First-principles data

* ErCrTeO6 (space group P-31c, #163): r2SCAN+U rms thermal displacement of O atoms parallel to c at 298 K 0.077 Å, root-mean-square displacement of oxygen perpendicular to the c axis at 298 K 0.072 Å
* AgCd2InS4 (space group I-42m, #121): r2SCAN+rVV10 rms thermal displacement of S atoms parallel to c at 298 K 0.128 Å, root-mean-square displacement of sulfur perpendicular to the c axis at 298 K 0.125 Å
* BaSrAg2Te2F2 (space group P4mm, #99): r2SCAN rms thermal displacement of Te atoms parallel to c at 298 K 0.122 Å, root-mean-square displacement of tellurium perpendicular to the c axis at 298 K 0.110 Å, rms thermal displacement of F atoms parallel to c at 298 K 0.122 Å, root-mean-square displacement of fluorine perpendicular to the c axis at 298 K 0.116 Å
* SrPdF4 (space group I4/mcm, #140): r2SCAN rms thermal displacement of Sr atoms parallel to c at 298 K 0.099 Å, root-mean-square displacement of strontium perpendicular to the c axis at 298 K 0.091 Å, rms thermal displacement of Pd atoms parallel to c at 298 K 0.082 Å, root-mean-square displacement of palladium perpendicular to the c axis at 298 K 0.090 Å, rms thermal displacement of F atoms parallel to c at 298 K 0.116 Å, root-mean-square displacement of fluorine perpendicular to the c axis at 298 K 0.119 Å